Simulation summary

Formula & Space group & Case & Functional & Remark & Result & measured \\
\hline
Ru4AgPt3Al8 & I4/mmm & - & PET-OMat-S (machine-learned potential) & - & modulus of rigidity (Hill average) 90.78 GPa; modulus of elasticity (Hill average) 233.1 GPa; elastic modulus C11 299.7 GPa; elastic modulus C12 107.5 GPa; elastic modulus C13 133.2 GPa; elastic modulus C33 269.2 GPa & - \\
NbMo3Co3 & P-6m2 & - & r2SCAN & - & cell volume per atom 13.4 Å³ per atom & - \\
BaAgBi & P63/mmc & +3% biaxial strain in the (11-20) plane & r²SCAN+D3(BJ) & - & strain energy per atom 12.29 meV per atom; average in-plane normal stress (+ tensile, − compressive) 2.049 GPa & - \\
MnCo2Sn & Fm-3m & - & r²SCAN+SOC & - & density of electronic states g(E) within roughly 0.2 eV on either side of the Fermi level 0.454 states/eV per atom; largest single-site spin moment (m_max) 3.459 Bohr magnetons; largest absolute orbital contribution to an atom's magnetic moment 0.028 Bohr magnetons & ordered moment 4 μB (L2_1, for Mn) \\
SrAg2C2O6 & P-3 & - & rev-vdW-DF2 & doubtful & orientationally averaged effective hole mass (harmonic average) 2.507 m_0 & - \\
Mo3SSe5 & Cm & +0.75% biaxial strain in the (001) plane & MACE-MPA-0+D3(BJ) (machine-learned potential) & - & strain energy per atom 0.964 meV per atom; average in-plane normal stress (+ tensile, − compressive) 1.021 GPa & - \\
TiSSe & Cc & - & PBEsol & - & configurational energy (I212121 ordering taken as zero) -0.690 meV per atom & - \\
PdP2 (palladium diphosphide) & Pa-3 & - & PBEsol & - & theoretical band gap 0.15 eV & PdP2 (C2/c): band gap 0.65 eV \\
ordered Cd0.6Hg0.4Se & Imm2 & - & PET-OMAD-S (machine-learned potential) & - & bulk modulus B_0 51 GPa & - \\
TaVN & P4/nmm & - & OFR2 & - & density of electronic states g(E) within roughly 0.2 eV on either side of the Fermi level 0.461 states/eV per atom & - \\
KInF3 & R3 & - & PBEsol & - & elastic modulus C33 23.44 GPa; elastic modulus C44 11.14 GPa; VRH Poisson's ratio 0.352; longitudinal wave velocity of the polycrystalline aggregate 3.296 km s⁻¹; shear sound speed (polycrystalline) 1.577 km s⁻¹; Debye temperature from elastic wave velocities 198.4 K & - \\
Sc5Pt4In & P4/mmm & - & AM05 & - & theoretical band gap 0.00 eV & - \\